DFT results

Rb2AgAuC4 (P-4m2), 2 + 2 superlattice
functional: PBEsol
cell volume per atom: 26.5 Å³ per atom

LaCN2Cl (P21/m)
functional: PBEsol
remark: doubtful
hole effective mass (harmonic mean over directions): 0.859 mₑ

AlTlPSb (Pmm2)
functional: PBEsol
formation energy per atom: 0.03 eV atom⁻¹

Co$_4$NbLu (F$\bar{4}$3m)
functional: WC
remark: doubtful: it includes the strain energy of another functional's geometry
formation energy per atom: -0.20 eV atom⁻¹

WVB$_4$ (Pmmm), 1 + 1 superlattice
functional: LDA
theoretical E$_g$: 0.00 eV

ZrSeHI, two-dimensional (2D) nanosheet, two layers, turned 180°, Se over H
functional: vdW-DF-cx
remark: doubtful
electron affinity: 2.67 eV

omega-phase Ti
functional: vdW-DF3-opt1
density of states N(E) averaged over approximately E$_F$ ± 0.4 eV: 1.145 states/eV per atom

CuZr (Cmmm)
functional: r2SCAN
remark: doubtful: it includes the strain energy of another functional's geometry
formation energy per atom: -0.10 eV atom⁻¹

GaCuAgSc (F$\bar{4}$3m)
functional: r2SCAN
density of states N(E) averaged over approximately E$_F$ ± 0.4 eV: 0.342 states/eV per atom

Sc$_2$Te$_3$ (I4$_1$md)
functional: PBEsol
remark: doubtful
electron band mass: 1.66 mₑ

Sr6SeTeS4 (C2, no. 5)
functional: r2SCAN
formation energy per atom: -2.35 eV atom⁻¹

AlLaTeSe (Pm), 3 + 3 superlattice
functional: PET-OMAD-S (machine-learned potential)
formation energy per atom: -1.14 eV atom⁻¹